Compound, Symmetry, System, Functional, Remark, Result
GaAlAs2, C2/m, -, SG4, -, Debye temperature derived from elastic moduli 335.1 K
NaBiHf2O6, C2/m, -, r2SCAN, -, volume 16.5 Å³ per atom
anti-rutile Ti2N, -, "+2.4% equibiaxial strain in (100), other strain components zero", r2SCAN+D3(BJ), -, calculated bandgap 0.00 eV
Hf2ZrGe2, P4/mbm, -, PET-OMat-S (machine-learned potential), -, volume 19.2 Å³ per atom
BaAg2SnSi, I4mm, -, PBEsol, -, volume 23.4 Å³ per atom
Zr2GaC MAX phase, -, -, PET-MAD-S 1.6 (machine-learned potential), -, VRH shear modulus G 93.58 GPa; polycrystalline Young's modulus (Hill) 224.1 GPa; stiffness matrix element C11 265.4 GPa; stiffness matrix element C12 68.04 GPa; stiffness matrix element C13 54.59 GPa; stiffness matrix element C33 228.9 GPa
YTaN2O, P4mm, at 10 GPa, HSE06, -, stiffness matrix element C13 145.0 GPa; stiffness matrix element C33 238.0 GPa; stiffness matrix element C44 42.71 GPa; Voigt-Reuss-Hill Poisson ratio ν_VRH 0.340; polycrystalline longitudinal sound velocity 5.989 km s⁻¹; shear sound speed (polycrystalline) 2.948 km s⁻¹
HfNb4CN4, R3m, -, MACE-MPA-0 (machine-learned potential), without LO-TO splitting, highest Γ-point phonon frequency 521 cm⁻¹
perovskite KZnF3, Pm-3m, under biaxial strain of +1.2% in the (110) plane, GW (G0W0 from PBE), -, calculated minimum vertical band gap 8.910 eV
Pb3ZrTi2O9, Pm, uniaxial [001] strain of +1.6%, PBEsol, -, E_strain 1.377 meV per atom; applied uniaxial stress (σ > 0 for tension) 2.076 GPa
B5AlN4Sb2, R3, -, SCAN, doubtful: it includes the strain energy of another functional's geometry, formation energy from the elements -0.08 eV atom⁻¹
Bi2Sn3Sb6, R3m, external pressure of 0.5 GPa, r2SCAN, -, volume change -1.220 %
Au5Al, P4/mmm, under biaxial strain of -0.8% in the (001) plane, MS0, -, DOS within ~0.2 eV of E_F 0.267 states/eV per atom; mean in-plane normal stress in the tension-positive convention -1.321 GPa
TlNa2Bi, Pmmn, -, PET-MAD-S 1.6 (machine-learned potential), -, VRH shear modulus G 11.84 GPa; polycrystalline Young's modulus (Hill) 29.73 GPa; Voigt-Reuss-Hill Poisson ratio ν_VRH 0.256; polycrystalline longitudinal sound velocity 2.314 km s⁻¹; shear sound speed (polycrystalline) 1.326 km s⁻¹; Debye temperature derived from elastic moduli 143.9 K
Cd3Hg2Se4Te, R3m, -, HSE06, doubtful: the gap is so narrow that the bands may be inverted, hole conductivity effective mass (directional harmonic mean) 0.147 m_0
LaRu2Zn2C, P4/mmm, -, vdW-DF-cx, -, formation energy from the elements -0.34 eV atom⁻¹